First-principles data

We ran r²SCAN on a substitutional phosphorus impurity at the silicon site in 4H-SiC (P6_3mc) (lowest-energy structure taken separately for each charge) (remark: not checked against measurements) and found that its V_rel (q = +1, E_F = VBM) is -2.4 Å3, its relaxation volume of the defect with charge +1, electron chemical potential at the CBM is -2.1 Å3, its ∂E^f/∂ε_biax, (001) plane, tensile ε > 0, q = +1, E_F = VBM is 28 meV/% and its strain coefficient of the formation energy for uniaxial stress along [100], tension positive, charge state q = +1, E_F = VBM is 11 meV/%. When Zr on Ga's site next to a vacancy of Ga in beta-Ga2O3 (C2/m) (in the lowest form on its migration path) is calculated with GGA-PBEsol (remark: depends on the cell's size; a rival form or path lies close; not checked against measurements), the V_rel (q = -2, E_F = VBM) is 9.3 Å3 and the relaxation volume of the defect with charge -2, electron chemical potential at the CBM is -5.3 Å3. We ran HSE on Tc on Si's site in diamond cubic Si (Fd-3m) (in its lowest form at each charge) and found that its defect relaxation volume for q = 0 is 1.1 Å3, its biaxial strain coefficient of the defect formation energy ((001) plane, tensile positive), lowest value over all orientations, charge state 0 is -16 meV/%, its max. slope of formation energy vs. (001) biaxial tensile strain across orientational variants of the defect, charge 0 is 6 meV/%, its dE_f/dε for uniaxial stress ∥ [110] (ε > 0 in tension, q = 0, min. over orientations) is -7 meV/% and its strain sensitivity of the defect formation energy under [110] uniaxial tensile stress, signed maximum over orientations (q = 0) is 3 meV/%. We ran HSE on a defect pair of a substitutional oxygen impurity at the nitrogen site and a substitutional oxygen impurity at the nitrogen site in β-Si3N4 (P6_3/m) (lowest-energy structure taken separately for each charge) (remark: not checked against measurements) and found that its defect relaxation volume for q = 0 is 7.2 Å3, its slope of the defect formation energy versus biaxial strain in the (001) plane (tensile positive) for charge state 0 is -224 meV/%, its dE_f/dε for uniaxial stress ∥ [100] (ε > 0 in tension, q = 0, min. over orientations) is -84 meV/% and its strain sensitivity of the defect formation energy under [100] uniaxial tensile stress, signed maximum over orientations (q = 0) is -48 meV/%. We ran HSE on the calcium interstitial in monoclinic HfO2 (ground-state configuration along the migration path) (remark: a rival form or path lies close; not checked against measurements) and found that its V_rel (q = +2, E_F = VBM) is 14.8 Å3 and its relaxation volume of the defect with charge +2, electron chemical potential at the CBM is 14.9 Å3. When a substitutional manganese impurity at the tantalum site in rock-salt TaC (Fm-3m) is calculated with RPBE (remark: not checked against measurements), the V_rel is -2.1 Å3, the on-site magnetic moment of the solute is 3.1 μ_B, the change in total magnetic moment due to the defect is 3.3 μ_B, the dE_f/dε for biaxial strain in the (001) plane, tension positive is 66 meV/% and the formation energy change per unit tensile strain under [100] uniaxial stress is 28 meV/%. We ran r²SCAN on a substitutional hafnium impurity at the indium site in bixbyite In2O3 (lowest-energy structure taken separately for each charge) (remark: not checked against measurements) and found that its V_rel (q = +1, E_F = VBM) is -1.1 Å3, its relaxation volume of the defect with charge +1, electron chemical potential at the CBM is 4.3 Å3, its biaxial strain coefficient of the defect formation energy ((001) plane, tensile positive), lowest value over all orientations, charge state +1, Fermi energy at the valence-band edge is 7 meV/%, its largest (most positive) strain derivative of the formation energy among defect orientations, (001) biaxial tension, charge state +1, Fermi level at the valence band maximum is 17 meV/%, its rate of change of the formation energy with uniaxial-stress tensile strain along [110], q = +1, Fermi energy at the valence band edge, lowest value over orientations is 0 meV/% and its formation energy change per unit tensile strain under [110] uniaxial stress, highest value over orientations, q = +1, E_F at the valence band maximum is 9 meV/%. When a rhenium substitutional in diamond (C) (lowest-energy structure taken separately for each charge) is calculated with r²SCAN, the V_rel (q = +1, E_F = VBM) is 14.8 Å3, the relaxation volume of the defect with charge +1, electron chemical potential at the CBM is 15.6 Å3, the ∂E^f/∂ε_biax, (001) plane, tensile ε > 0, q = +1, E_F = VBM is -743 meV/% and the strain coefficient of the formation energy for uniaxial stress along [110], tension positive, charge state q = +1, E_F = VBM is -366 meV/%.